First-principles data

crystal, symmetry, theory, remark, result
triclinic MgMoO4·H2O, P-1, r2SCAN, -, ε_∞ 2.84; ionic dielectric constant 3.51; index of refraction 1.69; optical anisotropy Δn 0.045; reflectance R (hν < E_g) 0.065; electronic dipole polarizability 9.62 Å³ per formula unit
tetragonal Ag2MnSnS4, I-4, r²SCAN and HSE06, signs depend on the cell's orientation, e14 component of the piezoelectric stress tensor 0.34 C/m2; e15 component of the piezoelectric stress tensor -0.02 C/m2; e31 component of the piezoelectric stress tensor 0.00 C/m2; e36 component of the piezoelectric stress tensor 0.21 C/m2
marcasite-type ruthenium diantimonide, -, HSE06 + SOC, -, intrinsic Seebeck coefficient along the c axis at 300 K -158 uV/K; intrinsic Seebeck coefficient along the c axis at 600 K -77 uV/K; intrinsic Seebeck coefficient along the c axis at 900 K -44 uV/K
orthorhombic thallium(I) orthovanadate, Imm2, r2SCAN, signs depend on the cell's orientation, e15 component of the piezoelectric stress tensor -0.11 C/m2; e24 component of the piezoelectric stress tensor 0.37 C/m2; e31 component of the piezoelectric stress tensor -0.18 C/m2; e32 component of the piezoelectric stress tensor 0.08 C/m2; e33 component of the piezoelectric stress tensor -0.41 C/m2